DFT results

RbPtO2 in Cmcm; r2SCAN; electron DOS effective mass 24 m_e; Nc at 300 K 3e+21 cm^-3; energy separation to the next conduction band of the same spin 0.00 eV; effective mass (holes) 1.5 m_e; hole density-of-states effective mass 11 m_e; effective DOS Nv (T = 300 K) 9.4e+20 cm^-3